Computed values

HSE run on Al2PAsO8 (Cmmm), +2.4% shear strain between [001] and [100] (remark: without LO-TO splitting) finished: highest optical phonon frequency at Γ = 913 1/cm
r²SCAN run on Zr3Sb2 (R-3m, rhombohedral) (remark: without LO-TO splitting) finished: highest optical phonon frequency at Γ = 223 1/cm